Calculated properties

Holes in ScF3 (P6/mmm) was studied in r2SCAN with spin–orbit coupling, where its thermopower at 300 K for a doping level of 1e+18 cm⁻³ equals 774 μV/K, its thermopower at 300 K for a doping level of 1e+19 cm⁻³ equals 576 μV/K, its thermopower at 300 K for a doping level of 1e+20 cm⁻³ equals 378 μV/K and its thermopower at 300 K for a doping level of 1e+21 cm⁻³ equals 185 μV/K.